DFT results

Task: estimate the DFT-PBEsol result for GaBiTa2O8 (space group Cm).
Answer: calculated band-gap energy 2.6 eV

Q: What does DFT (r2SCAN) give for cubic antiperovskite Ca3SnO (ε_biax = +1.5% in the (110) plane, all other strains zero)?
A: The calculated band-gap energy is 0.2 eV.

Task: estimate the r2SCAN+D3(BJ) result for W4S6TeSe (space group P1).
Answer: electron effective mass m* 0.57 m_0

Q: What does hybrid DFT (HSE06) give for BaPb (space group P-1) (same cell size and shape as BaGa)?
A: The calculated band-gap energy is 0.0 eV.

Task: estimate the DFT (r2SCAN) result for BaVSSe2 (space group Amm2) (in the ferromagnetic phase).
Answer: calculated band-gap energy 0.0 eV

Task: estimate the PBE0 result for Ag2In4BiSbS4 (space group C222).
Answer: calculated band-gap energy 0.6 eV

Q: What does rev-vdW-DF2 give for Ge4SeTe3 (space group Pmc21)?
A: The atomic volume is 26 Å^3/atom.

Q: What does SG4 give for WOs3 (space group Pmmn)?
A: The density of states N(E) averaged over approximately EF ± 0.2 eV is 0.787 states/eV per atom.

Q: What does DFT (r2SCAN) give for C11b Cr2Al (space group I4/mmm) (-2% uniaxial strain along [100])?
A: The atomic volume is 12 Å^3/atom.

Task: estimate the SCAN result for CaCrO2 (space group P4/mmm) (same cell size and shape as CaCuO2).
Answer: total magnetic moment per atom 0.8 Bohr magnetons per atom

Task: estimate the hybrid DFT (HSE06) result for FeCo4Pt6Zn (space group Pmm2) (remark: doubtful: the cell isn't fully relaxed).
Answer: atomic volume 14 Å^3/atom

Task: estimate the BLYP result for Ca2Au5Al2 (space group P4/mmm) (ε_biax = +1% in the (100) plane, all other strains zero) (remark: doubtful).
Answer: density of states N(E) averaged over approximately EF ± 0.2 eV 0.489 states/eV per atom

Q: What does AM05 give for InAlPAs (space group P3m1)?
A: The calculated band-gap energy is 0.8 eV.

Q: What does DFT-PBEsol give for CoNi2 (space group Cmcm)?
A: The atomic volume is 10 Å^3/atom.

Task: estimate the evGW0@r2SCAN result for a sheet of Mo2S2SeTe.
Answer: calculated Eg (direct) 2.243 eV

Task: estimate the vdW-DF2 result for CrPt2Al4 (space group R-3m) (remark: doubtful: it includes the strain energy of another functional's geometry).
Answer: ΔEf -0.8 eV atom⁻¹

Task: estimate the DFT (r2SCAN) result for Na3Mn2AsO6 (space group C2/m) (on the lattice of Na3Mn2SbO6).
Answer: total magnetic moment per atom 0.0 Bohr magnetons per atom

Task: estimate the r2SCAN+D4 result for HgO (space group P3221) (under biaxial strain of -0.75% in the (10-10) plane) (remark: doubtful).
Answer: hole effective mass (harmonic mean over directions) 1.725 m_0

Task: estimate the r2SCAN-L result for LiRuO3 (space group R-3m).
Answer: density of states N(E) averaged over approximately EF ± 0.2 eV 0.516 states/eV per atom

Q: What does DFT (r2SCAN) give for wolframite-type InVO4?
A: The calculated Eg (direct) is 1.988 eV.

Task: estimate the DFT-PBEsol result for Ru2Al2Co (space group R3m) (same cell size and shape as Ru2Rh2Co).
Answer: total magnetic moment per atom 0.1 Bohr magnetons per atom

Task: estimate the DFT-PBEsol result for U2Ni2In (space group P4/mbm).
Answer: crystal density 12.91 g/cm3, average nearest-neighbor distance 2.737 Å, lattice parameter a 7.447 Å, c 3.284 Å and avg. NN distance at the Ni site (9 neighbors) 2.783 Å
As measured, it has a = 7.39, c = 3.576 Å (Mo2FeB2 type, powder, X-ray diffraction).

Q: What does DFT-PBEsol give for corundum-type V2O3 (+1% [11-20] uniaxial strain) (remark: doubtful)?
A: The strain energy per atom is 0.668 meV/atom and the uniaxial stress (+ tensile, − compressive) is 2.440 GPa.

Q: What does r2SCANh give for CdGaSbS (space group R3m)?
A: The calculated band-gap energy is 1.0 eV.

Q: What does HSEsol give for ScTa2Ga4 (space group I4/mmm)?
A: The bulk modulus B0 is 146 GPa.

Task: estimate the DFT-PBEsol result for PbGe3C (space group Imm2).
Answer: atomic volume 19 Å^3/atom

Q: What does DFT-PBEsol give for NaZn2AlSe4 (space group Ama2) (remark: doubtful)?
A: The hole effective mass (harmonic mean over directions) is 0.675 m_0.

Q: What does LAK give for As4PbS8 (space group F-43m) (at 4.5 GPa)?
A: The median photon energy hν for optical transitions is 3.744 eV.

Q: What does SevenNet-l3i5 (machine-learned potential) give for Mo3V2 (space group P4/mmm) (remark: without LO-TO splitting)?
A: The maximum zone-center phonon frequency (no LO-TO splitting) is 237 cm⁻¹.

Task: estimate the HSEsol result for Mn2S3 (space group R-3c).
Answer: largest on-site spin moment 3.402 μB

Task: estimate the rev-vdW-DF2 result for Sn5Te7 (space group P-3m1).
Answer: ΔEf -0.2 eV atom⁻¹

Task: estimate the hybrid DFT (HSE06) result for Zn4SSe3 (space group Pmc21).
Answer: ΔEf -0.9 eV atom⁻¹